First-principles data

compound  symmetry  method  result
copper silicide (Cu3Si)  #194  r2SCAN  interband ε2 at 0.5 eV 69; interband ε2 at 0.75 eV 23; interband ε2 at 1 eV 10; interband ε2 at 1.25 eV 6.6; interband ε2 at 1.5 eV 5.4; interband ε2 at 2 eV 12
Mn6Fe7 intermetallic  #166  r2SCAN  second-order elastic constant C11 252 GPa; second-order elastic constant C12 66.8 GPa; second-order elastic constant C13 40.0 GPa; second-order elastic constant C33 258 GPa; second-order elastic constant C44 64.8 GPa; second-order elastic constant C14 6.7 GPa